Calculated properties

Formula	Space group	Case	Functional	Remark	Result
c-silicon	-	platinum–carbon defect pair (Pt_Si–C_i), charge +1, spin 1/2, about Cs symmetry, nucleus: Pt with 5 Si at 2.40 to 2.68 Å, part of the defect, 3.6 Å from the atom with the most spin	HSE	transition-metal guests' couplings missed their lab check	isotropic ¹⁹⁵Pt hyperfine coupling constant A_iso -7.74 MHz; axial component (A∥ − A_iso)/2 of the ¹⁹⁵Pt hyperfine tensor 15.3 MHz
Al3Sc	Pm-3m	H trapped at a vacancy of Al, H next to 1 Al and 2 Sc	r²SCAN	not checked against measurements	interstitial H–vacancy binding energy without zero-point correction (positive = attractive) 0.64 eV; binding energy Eb between the vacancy and the H interstitial (zero-point vibrations included, positive if binding is favourable) 0.66 eV
S substituting for one Rh atom at a depth of 1.2 Å in Rh(110)	-	off-site relaxation of S	rev-vdW-DF2	this method missed its lab check on pure metals	reaction energy for substituting S for Rh, consuming H2S(g) and releasing H2(g) and Rh(s) -1.44 eV; ΔE_seg (this site minus the equivalent site at 5.2 Å depth) -2.25 eV
wet-etch step in which H3PO4 and H3O⁺ in water jointly break the Si-O bond of the SiO2 cluster model Si(OH)2F-OSiH3	-	3 additional explicit water molecules, 1 M preassociated etchant, associative pathway	ωB97M-V/SMD//B3LYP-D4	this method missed its lab check	free energy of activation ΔG_act (25 °C, max. rise from reactants or any prior minimum) 65.2 kJ mol⁻¹; log10(k_Eyring/s⁻¹) per bond at 25 °C with 1 mol/L pre-associated etchant 1.4
4H-silicon carbide	P63mc	carbon–hydrogen defect pair (C_Si–H_i), 4H polytype, charge 0, spin 1/2, on the hexagonal site of Si, about Cs symmetry, nucleus: Si with 4 C at 1.88 to 2.00 Å, 3.19 Å from the atom with the most spin	PBEsol on HSE06 geometries	-	atomic spin population (Voronoi partitioning) 0.037 electrons
bare Mo(110)	-	surface Mo atom (bonded to 10 Mo, and to N of the adsorbate; 0.1 Å above the adsorbate-free surface's top heavy atom; one of 4 alike) beside reacted Mo(NtBu)2(NMe2)2 (split into C10H24MoN3 (on Mo) and C2H6N (on Mo)), coverage 0.65 per nm²	r2SCAN on r2SCAN+rVV10 geometries	other products may be lower	ground-state partial charge on Mo from Bader analysis 0.24 e; q_Bader(Mo) with the core hole (hole charge included) -0.20 e; peak-to-peak variation of the initial-state molybdenum 3d5/2 shift among like atoms 0.22 eV
gaseous RhFCl	-	name: chlorofluororhodium	ωB97M-V//ωB97X-D3(BJ)	a ground state's spin is unsure	energy change on structural relaxation of the cation after vertical ionization -0.26 eV
C2H2 adsorbed on the (110) facet of Mo5Si3 with Si as the terminating layer	-	-	r2SCAN+rVV10//rev-vdW-DF2	the same calculation in rev-vdW-DF2 missed its lab check on binding energies	ΔG_ads (harmonic approximation, 200 °C, 10 Pa) -1.64 eV; ΔG_ads (harmonic approximation, 300 °C, 10 Pa) -1.38 eV; ΔG_ads (harmonic approximation, 400 °C, 10 Pa) -1.11 eV
pristine Ru(0001)	-	reaction Ru(C6H6)(chd) → C12H13Ru* + H* (by C-H scission; Ru(C6H6)(chd) = (benzene)(1,3-cyclohexadiene)ruthenium) at a full inhibitor layer of (dimethylamino)trimethylsilane (bound by SiMe3(NMe2) → SiC5H14N* + ½ H2; 1.9 per nm²), less one molecule per cell,, 1.57 nm² periodic slab, gas held at 10 Pa	transition-state theory on optB88-vdW//r2SCAN+rVV10	not checked against measurements; a higher saddle may lie on the way; with estimated vibrations	Arrhenius activation energy at 250 °C, relative to the adsorbed state 0.09 eV; log k (base 10, k in s⁻¹) for the surface reaction from the adsorbed state at 250 °C 12.2; log10(k_rev/s⁻¹) at 250 °C 9.5; log10 of the reaction probability at 250 °C 0.0
amorphous Al2O3 surface with an OH density of 7.2 nm⁻²	-	HfCl4 adsorbed on a full inhibitor layer of bis(dimethylamino)dimethylsilane (bound by SiMe2(NMe2)2 + H* → SiC4H12N* + C2H7N; 1.8 per nm²), less one molecule per cell,, 1.11 nm² periodic slab, gas held at 10 Pa	transition-state theory on optB88-vdW//r2SCAN+rVV10	not checked against measurements; one patch of a glass that a learned potential made; the slab has a lower form; with estimated vibrations	log10 of the equilibrium fractional coverage by the intact molecule at 250 °C, ignoring reactions 0.0
formerly bare GaN(10-10) after exchanging 4.1 N per nm² for Cl at 3 Cl per N	-	reaction N(surface) + 3 HCl(g) → 3 Cl(surface) + NH3(g), surface unit cell of 0.99 nm²	rev-vdW-DF2//r2SCAN+rVV10	not checked against measurements; a rebuilt layer, which a real surface needn't reach	average reaction energy from zero to this coverage -3.35 eV; mean energy change of the reaction on going from 3.0 nm⁻² to this coverage -2.93 eV
gas-phase reaction Ga(OH)2 → Ga(OH) + OH	-	-	a collision-limit estimate on ωB97M-V//PBE0-D3(BJ)	not checked against measurements	log₁₀ of the upper-bound high-pressure-limit rate coefficient in s⁻¹ at 200 °C -5.2; log₁₀ of the upper-bound high-pressure-limit rate coefficient in s⁻¹ at 300 °C -1.4; log₁₀ of the upper-bound high-pressure-limit rate coefficient in s⁻¹ at 400 °C 1.4
polar orthorhombic HfO2 (space group Pca2_1) with 6.25% of the cations replaced by Gd and 6.25% by Nb	-	fully relaxed, one Hf28Gd2Nb2O64 SQS, uniform switching through the tetragonal P4_2/nmc structure	HSE06 on r2SCAN+rVV10 geometries	not checked against measurements; probably an upper bound	polarisation switching barrier 55.7 meV per formula unit
the gas-phase silylation TaI5 + Si2H6 → Ta(SiH3)I4 + SiH3I	-	-	PBE0-D3(BJ) on a saddle from the learned potential OrbMol-v2	not checked against measurements; DFT didn't confirm this saddle	electronic energy of the singlet transition state relative to the separated reactants 95.5 kJ mol⁻¹
SiClCH2CHCH2* decomposition to CH2CHCH2* + SiCl* on an Si-terminated PtSi(011) slab with axes labelled so that b < a < c	-	-	harmonic transition-state theory on r2SCAN+rVV10//rev-vdW-DF2	the same calculation in rev-vdW-DF2 missed its lab check on barriers; the barrier may be far too high, as the path may not begin at the reactant's lowest pose	log10 k_fwd (s⁻¹) at 200 °C 5.5; log10 k_fwd (s⁻¹) at 300 °C 7.1; log10 k_fwd (s⁻¹) at 400 °C 8.1; log10 kb (s⁻¹ per site, unit coverages) at 300 °C 8.9
gaseous CH3CHFCH3⁺	-	doublet, cation of: 2-fluoropropane	ωB97X-D3(BJ)	-	lowest net Hirshfeld charge on any CH3 fragment 0.24 e; maximum Hirshfeld partial charge among the CH3 groups 0.41 e; Hirshfeld charge of the CH group 0.30 e; Hirshfeld charge on F 0.05 e; lowest net spin Nα − Nβ on one CH3 group (Hirshfeld partitioning) 0.11; highest Hirshfeld spin population among the CH3 groups 0.47